First-principles data

| Formula | Symmetry | Method | Remark | Result |
|---|---|---|---|---|
| MnY2Mg2S6 | C2/m | DFT-r2SCAN | - | volumetric mass density 3.379 g cm⁻³; average nearest-neighbor distance 2.579 Å; cell parameter a 6.593 Å; lattice parameter b 11.57 Å; lattice constant c 6.449 Å; ∠(a, c) of the conventional cell 108.8 ° |
| AgYBa2O4 | P4/mmm | DFT-HSE06 | - | volumetric mass density 5.528 g cm⁻³; average nearest-neighbor distance 2.275 Å; cell parameter a 4.325 Å; lattice constant c 8.597 Å; ⟨d⟩ from the Y site to its 6 NNs 2.206 Å |
| V3MnGa2C2 | P-6m2 | DFT-r2SCAN | - | volumetric mass density 6.556 g cm⁻³; average nearest-neighbor distance 2.178 Å; cell parameter a 2.922 Å; lattice constant c 25.44 Å |
| Al3In3Sb2As4 | P3m1 | DFT-r2SCAN | - | volumetric mass density 4.819 g cm⁻³; average nearest-neighbor distance 2.570 Å; cell parameter a 4.287 Å; lattice constant c 20.98 Å; ⟨d⟩ from the Sb site to its 4 NNs 2.671 Å |
| Ag2SbOF5 | Imm2 | DFT-HSE06 | - | volumetric mass density 4.181 g cm⁻³; average nearest-neighbor distance 1.974 Å; lattice parameter b 7.777 Å; ⟨d⟩ from the Sb site to its 6 NNs 1.923 Å |
| AuCu2Fe | R-3m | DFT-PBEsol | - | volumetric mass density 11.99 g cm⁻³; average nearest-neighbor distance 2.560 Å; cell parameter a 2.668 Å; lattice constant c 25.61 Å; ⟨d⟩ from the Cu site to its 12 NNs 2.650 Å |
| NiCa3N2O | P4/mmm | DFT-r2SCAN | not the ground state | volumetric mass density 3.538 g cm⁻³; average nearest-neighbor distance 2.117 Å; cell parameter a 3.517 Å; lattice constant c 8.457 Å; first-shell ⟨d⟩ at the Ca site 2.472 Å |
| CdSbSe2Cl | C2/m | DFT-HSE06 | - | volumetric mass density 5.155 g cm⁻³; average nearest-neighbor distance 2.650 Å; cell parameter a 13.62 Å; lattice parameter b 3.985 Å; lattice constant c 10.16 Å; ∠(a, c) of the conventional cell 92.14 ° |